1. amorphous InGaZnO4 quenched at 270 K/ps, O atom (bonded to 2 In and 1 Ga; 2.31 Å from the defect) at interstitial H (charge -1; as a hydroxyl; nearest metals Ga at 2.3 Å, Ga at 2.8 Å, In at 3.3 Å, In at 3.3 Å and In at 3.6 Å): r2SCAN meta-GGA (remark: such values missed their lab check; a learned potential made the glass; metals trap two of the electrons, and in HSE06 such forms are almost never as stable as charge +1; the sign means little, as η is near 1) electric quadrupole coupling constant C_Q of the O-17 nucleus -4.37 MHz, electric-field-gradient (EFG) asymmetry η 0.98